Calculated properties

[PW91] hexagonal diamond Si (P63/mmc), (0001) surface, 9.5 Å film, hydrogen-capped: E_vac − E_VBM = 4.69 eV
[r2SCAN] yttrium orthoaluminate (YAlO₃) (R3̄c), (112̄0) surface plane, film 10.6 angstroms in thickness: E_vac − E_VBM = 6.79 eV
[PBEsol+D3(BJ)] Al5P4As (R3m), (11-20) surface, 7.9 Å film: E_vac − E_VBM = 5.66 eV
[r2SCAN] AlH3 (Pnnm), (010) surface, 3.7 Å film: E_vac − E_VBM = 6.55 eV
[r2SCAN+D3(BJ)-ATM+SOC] beta-indium monoselenide, 2D form, 3 ML: E_vac − E_VBM = 5.76 eV
[r2SCAN] boron nitride (BN) (Fmm2), 2D form, 5 ML: E_vac − E_VBM = 6.09 eV
[HSE06@PBE] CdHgTe₃Zn (100) (Imm2), film 4.5 angstroms in thickness: E_vac − E_VBM = 5.55 eV
[PBE+D3(BJ)] Bi4SeTe5 (P2/m), sheet, 2 layers: E_vac − E_VBM = 5.03 eV